Simulation summary

| crystal | system | theory | remark | result |
|---|---|---|---|---|
| Si(CH3)3(OCH(CH2N(CH3)2)(CH3)) adsorbed on Cu(111) | - | detailed balance with unit sticking on optB88-vdW//rev-vdW-DF2 | the same calculation in rev-vdW-DF2 missed its lab check on binding energies | log10 of the desorption rate constant in s⁻¹ (200 °C) 7.1; log10 of the desorption rate constant in s⁻¹ (300 °C) 9.0; log10 of the desorption rate constant in s⁻¹ (400 °C) 10.4 |
| zinc-blende Si₀.₅Ge₀.₅ | defect pair of an interstitial O atom and a B-on-Ge substitution (Oᵢ–B(Ge)), an ordered alloy, charge -1, Cs symmetry, atom: the defect's O, with 1 B and 1 Si as neighbours | DFT (r2SCAN) | - | on-site force constant (stiffest axis, with all other atoms held) 60.7 eV/Å²; on-site force constant (middle axis, with all other atoms held) 1.84 eV/Å²; on-site force constant (softest axis, with all other atoms held) 1.29 eV/Å² |
| the reaction Hf(cyclo[C(CH2)CHCHCHCH])(CH3O)(MeCp)(CH3)* → Hf(CH3O)(MeCp)(CH3)* + cyclo[C(CH2)CHCHCHCH]* on Si-terminated HfSi(210) (axes b < c < a) | - | rev-vdW-DF2 | this method missed its lab check; an adsorbate's ring lies on the surface, and has nearly left its metal | activation barrier from the adsorbed reactant 0.45 eV |
| GaN | defect pair of a Zn-on-Ga substitution and a Sc-on-Ga substitution (ZnGa–ScGa), q = -1 | DFT (r2SCAN) | such values missed their lab check, which had only other elements | initial-state Ga 2p binding-energy shift from the perfect crystal (one atom 2.8 Å from the defect's centre) -0.50 eV; initial-state Ga 2p binding-energy shift from the perfect crystal (mean over 2 atoms 3.5 Å from the defect's centre) -0.47 eV; initial-state Ga 2p binding-energy shift from the perfect crystal (one atom 4.0 Å from the defect's centre) -0.47 eV; initial-state Ga 2p binding-energy shift from the perfect crystal (mean over 2 atoms 4.2 Å from the defect's centre) -0.46 eV; initial-state Ga 2p binding-energy shift from the perfect crystal (mean over 2 atoms 4.6 Å from the defect's centre) -0.46 eV |